First-principles data

formula  functional  activation barrier for downward interlayer transport [eV]  base-10 logarithm of the areal density of islands in cm⁻²  fraction of the seed layer still exposed at 1 ML [%]  atoms embedded in the seed layer by exchange [%]
Cu on the Pd(100) seed (0.002 ML/s deposition at 250 K)  VASP (PBE)  0.515  13.47  12.4  0.0
Ag deposited on Ag(100) at 230 K at a rate of 0.05 ML/s  VASP (PBE)  0.585  12.88  30.3  0.0